Computed values

formula, symmetry, case, functional, quadrupole coupling constant of ⁶⁷Zn [MHz], η, Voronoi atomic spin population ρ [electrons], l = 1 component of the spin population in the atom's PAW sphere [electrons], Nd↑ − Nd↓ in the atom's PAW sphere [electrons]
wurtzite ZnO, P63mc, "Cu on Zn's site next to N on O's site, charge -1, spin 1/2, about C3v symmetry, nucleus: Zn with 4 O at 1.95 to 1.98 Å, 3.25 Å from the atom with the most spin, mean of 3 alike", HSE06, -2.92, 0.04, 0.002, 0.001, 0.001